Within PBEsol, Zn₃BeS₂Se₂ (R3m, no. 160) is found to have a hole effective mass (harmonic mean over directions) of 0.362 m_0, a Hill-averaged shear modulus G_H of 35.60 GPa, a Hill-averaged Young's modulus of 92.16 GPa, an elastic constant C11 of 128.0 GPa and an elastic constant C12 of 49.69 GPa.

Within PBEsol, BaSeCl (Immm, no. 71) (remark: doubtful) is found to have a hole effective mass (harmonic mean over directions) of 1.531 m_0.

Hf₃S₄Se₂ (Cm, no. 8) was studied in r2SCAN+D3(BJ), where its hole effective mass (harmonic mean over directions) equals 0.345 m_0 and its maximum zone-centre vibrational frequency of the computational cell equals 323.6 cm-1.

BaZnH2O2At2 (Cm) was studied in PBEsol, where its hole effective mass (harmonic mean over directions) equals 0.993 m_0.

Within PBEsol+D3(BJ), SnMgSeO₆ (P312, no. 149) (remark: doubtful) is found to have a hole effective mass (harmonic mean over directions) of 3.447 m_0.

Within LDA, HgCs₂ClBr₃ (Immm, no. 71) is found to have a hole effective mass (harmonic mean over directions) of 0.597 m_0, a Hill-averaged shear modulus G_H of 6.30 GPa, a Hill-averaged Young's modulus of 17.29 GPa, a ν_H of 0.372 and a v_L (polycrystal) of 2.495 km/s.

Within PBEsol, Cs2Li2SnO4 (C2/m) is found to have a hole effective mass (harmonic mean over directions) of 1.727 m_0, a Hill-averaged shear modulus G_H of 35.07 GPa, a Hill-averaged Young's modulus of 89.38 GPa, a ν_H of 0.274 and a v_L (polycrystal) of 4.419 km/s.

TlCa₂IO₆ (R3, no. 146) was studied in r2SCAN (remark: doubtful), where its hole effective mass (harmonic mean over directions) equals 4.752 m_0.